Within MACE-MPA-0 (machine-learned potential), Br2K2ORb2 (I4/mmm) is found to have a shear modulus (Hill average) of 7.56 GPa, a Young's modulus (Hill average) of 19.34 GPa, an elastic constant C11 of 25.76 GPa, an elastic constant C12 of 7.51 GPa, an elastic constant C13 of 8.43 GPa and an elastic constant C33 of 31.95 GPa.